| Compound | Space group | Case | Functional | Remark | Result |
|---|---|---|---|---|---|
| niobium trialuminide | #139 | cleavage along the (100) plane, D022 structure, cut between atomic planes 1.92 Å apart, with Nb and Al outermost on both sides | DFT (r2SCAN) | - | rigid decohesion energy at an opening of 0.15 Å 0.114 J/m²; rigid decohesion energy at an opening of 0.3 Å 0.404 J/m²; rigid decohesion energy at an opening of 0.45 Å 0.806 J/m²; rigid decohesion energy at an opening of 0.6 Å 1.267 J/m²; rigid decohesion energy at an opening of 0.64 Å 1.394 J/m²; rigid decohesion energy at an opening of 0.8 Å 1.894 J/m² |
| C_O in an amorphous-SiO2 stack between Ru(0001) electrodes carrying 1.1×10¹⁴ additional O per cm² | - | mixed Ru/Si site (1 Ru, 1 Si), 1.1 Å from the electrode's outermost plane at interface 1, 10.5×10¹³ cm⁻² | DFT-PBEsol | one site in one model; the defect moves or rebonds away from this site | Bader charge transfer from defect to electrode, in electrons gained by the electrode -0.02; Bader charge of the C atom -1.24 e |
| B33 nitinol | - | lattice constants a < c < b | r2SCAN + Boltzmann transport with electron-phonon scattering | this method missed its lab check on Hall coefficients for a constant mean free path | normal Hall coefficient at 295 K (low field along a, negative for n-type conduction) -7.79 ×10⁻¹⁰ m³/C; weak-field ordinary Hall coefficient at 295 K with the magnetic field along the b axis 2.39 ×10⁻¹⁰ m³/C; 295 K low-field ordinary Hall coefficient (B along c, electrons negative, holes positive) -4.42 ×10⁻¹⁰ m³/C; ordinary R_H at 295 K (low-field limit, directional average, negative if electron-like) -3.27 ×10⁻¹⁰ m³/C; lattice-scattering-limited Hall mobility at 295 K based on averages over directions 13 cm²/Vs |
| amorphous InGaZnO4 of low density (5.24 g/cm³) | - | In atom (bonded to 5 O; 3.84 Å from the defect) at an O vacancy holding one H (charge -1; as H on metal; the missing O was bonded to 1 In, 1 Ga and 1 Zn; nearest metals Zn at 1.5 Å, Ga at 1.9 Å, In at 2.2 Å, Zn at 2.7 Å and In at 3.1 Å) | DFT (r2SCAN) | not checked against measurements; a learned potential made the glass; metals trap two of the electrons, and in HSE06 such forms are almost never as stable as charge +1; without the cell's charged background, about 0.2 eV higher per unit of positive charge; with the core hole its sign may differ | initial-state chemical shift of the In 1s binding energy from its mean in the defect-free film 0.13 eV; initial-state indium 1s core-electron binding energy minus that of the same atom without the defect -0.14 eV |
| the aqueous cleavage of the Si-N bond of Si(CH3)(OH)2-NHSiH3 (a cluster model of SiCN) by F⁻ | - | 3 further explicit waters, etchant at 1 mol/L, associative path | ωB97M-V/C-PCM//B3LYP-D4 | this method missed its lab check; the change with temperature is unreliable; ωB97M-V's Si-N barriers are far below those from measured etch rates | per-bond log10 TST rate (rate in s⁻¹) for 1 M etchant at T = 80 °C -0.2 |
| intermediate in the aqueous cleavage of the Si-O bond of Si(OH)F2-OSiH3 (a cluster model of SiO2) by water (helped by F⁻) | - | 3 further explicit waters, etchant at 1 mol/L, associative path; at this point: adduct | ωB97M-V/SMD//B3LYP-D4 | - | Si(central)–O(leaving) Wiberg index 0.63; q_IAO(central Si) 1.94 e; charge of the departing O atom in the intrinsic atomic orbital basis -1.01 e |
| gaseous trifluoroacetylacetone (enol) (Htfac) | - | O atom (bonded to C; accepting an H bond from O), isolated molecular species | RPBE ΔSCF on r2SCAN+rVV10 geometries | - | O 1s BE (vs. E_vac, one-point calibration to experiment) 537.88 eV; O 1s CLS relative to O coordinated to 2 H in an isolated H2O molecule -2.02 eV |
| wurtzite ZnO alloyed with Li and Ga at 8.33% and 8.33% of the cation sites, respectively | - | zero stress, one Zn40Li4Ga4O48 special quasirandom structure (SQS), single-domain | hybrid DFT (HSE06) | not checked against measurements | elastic constant C11 199 GPa; elastic constant C12 108 GPa; elastic constant C13 90 GPa; elastic constant C33 189 GPa; elastic constant C44 42 GPa |